DFT results

Compound, Case, Functional, Remark, Distance from the attacked Si to the leaving O [Å], Distance from the attacked Si to the molecule's F [Å], Distance from the molecule's F to the transferred H [Å], Distance from the leaving O to the transferred H [Å]
amorphous SiOCN with 11% H (modelled as Si40O40N18C10H14), "reaction Si-O + HF → Si-F + H-O of one molecule with one Si-O bond, at one 1.66 Å bond picked as typical, with the attacked Si bonded to 2 O, 1 N and 1 C, and the leaving O to 2 Si at an angle of 120° to the bond, in the product", r²SCAN+rVV10, the glass is a bond-switching model; the attacked bond doesn't fully break, 1.87, 1.67, 2.43, 0.98